First-principles data

formula & space group & functional & remark & formation energy [eV per atom] \\
\hline
SrMg2Zn2 & C2/m & BEEF-vdW & - & -0.1 \\
Hf2NbSe2Te4 & P3m1 & r2SCAN+D3(BJ) & - & -1.0 \\
Sn3HgSeTe3 & Amm2 & r²SCAN & - & -0.2 \\
MgLaAg2 & R-3m & PET-OMAD-S (machine-learned potential) & - & -0.2 \\
KLiMgSe2 & I-4m2 & r²SCAN & - & -1.5 \\
Cd3HgZn2Te5Se & Cm & DFT-LDA & - & -0.4 \\
LaRuRh & Imma & HSE & - & -0.5 \\
In4BAsP2Sb2 & Cm & HSE & - & -0.1 \\
Ba2IrO6 & Fm-3m & DFT-LDA & doubtful: it includes the strain energy of another functional's geometry & -2.0 \\
Ir4PtAl5 & P4/mmm & r²SCAN & - & -1.0 \\
Ag2TeF6 & R-3 & DFT-LDA & doubtful: it relaxed to a cell whose proportions differ from the given one's by over 8% & -1.5 \\
Ag2Zn2AlInSe6 & P1 & DFT-LDA & doubtful: it includes the strain energy of another functional's geometry & -0.5 \\